First-principles data

## YScGa [No. 129]
HSE06 results
DOS near EF (about ±0.4 eV): 0.789 states/eV per atom

## TiVSn₂S₈ [No. 12], neutral Ti self-interstitial, 24 atoms per supercell
PBEsol results
DOS near EF (about ±0.4 eV): 0.473 states/eV per atom
degree of spin polarisation around EF: 24.19 %
total magnetic moment per cell: 3.486 Bohr magnetons
max. atomic spin moment ms: 1.374 Bohr magnetons

## HfPt₆Ag [No. 123], neutral Ag antisite on the Hf site, 32 atoms per supercell
LDA results
DOS near EF (about ±0.4 eV): 0.850 states/eV per atom

## NbMoSe₃Te [No. 164], Cl on the Te site, 1 out of 6
HISS results
DOS near EF (about ±0.4 eV): 0.306 states/eV per atom

## Si₅C [No. 8], Sb on the Si site (site 3 of 10), 1 out of 30
PBEsol results
DOS near EF (about ±0.4 eV): 0.121 states/eV per atom

## CaMg₁₄Hf [No. 123], neutral missing Mg atom (site 5 of 5), 32 atoms per supercell
r2SCAN results
DOS near EF (about ±0.4 eV): 0.538 states/eV per atom

## Sr2CaAg2Al7 [C2/m], Cd substituting for Al (6-fold site), 1 in 21
r2SCAN results
DOS near EF (about ±0.4 eV): 0.384 states/eV per atom

## Ti₅Sn₃ [No. 193], Be on the Sn site, 1 out of 12
PBEsol results
DOS near EF (about ±0.4 eV): 0.889 states/eV per atom

## Au₆CuInSn₈ [No. 164]
r2SCAN results
remark: doubtful
DOS near EF (about ±0.4 eV): 0.327 states/eV per atom

## diplatinum silicide [No. 157], Cr on the Si site (9-fold site), 1 out of 9
MS0 results
DOS near EF (about ±0.4 eV): 0.287 states/eV per atom
degree of spin polarisation around EF: 18.58 %
total magnetic moment per cell: 2.814 Bohr magnetons
max. atomic spin moment ms: 2.616 Bohr magnetons

## In₃S₄ [No. 2]
HSE06 results
DOS near EF (about ±0.4 eV): 0.154 states/eV per atom

## Zr2Co [I4/mcm], Hf substituting for Zr, 1 in 16
HISS results
DOS near EF (about ±0.4 eV): 0.675 states/eV per atom

## Y₄Pd₃Ge [No. 25], neutral missing Pd atom (site 2 of 3), 32 atoms per supercell
r2SCAN results
DOS near EF (about ±0.4 eV): 0.651 states/eV per atom

## Zr₂TiNbN₄ [No. 187], neutral missing N atom (7-fold site), 72 atoms per supercell
r2SCAN+D3(BJ) results
DOS near EF (about ±0.4 eV): 0.343 states/eV per atom

## PtAu2Zn [P4/mmm]
r2SCAN results
DOS near EF (about ±0.4 eV): 0.177 states/eV per atom

## TaNb₂CN₂ [No. 156], neutral missing Nb atom (site 1 of 4), 48 atoms per supercell
r2SCAN+SOC results
DOS near EF (about ±0.4 eV): 0.300 states/eV per atom